Calculated properties

DFT (LDA) gives a neutral Si-site vacancy (V_Si) (site 1 of 2) in Pd6Si2Ge (P3, no. 143) (27-atom supercell, referenced to the pure elements) (remark: doubtful: it includes the strain energy of another functional's geometry) an E_form of 3.30 eV.

DFT-PBE predicts that a neutral P-site vacancy (V_P) (site 4 of 4) in In2GaAl3P6 (Cm, no. 8) (36-atom supercell, referenced to the pure elements) has an E_form of 2.79 eV.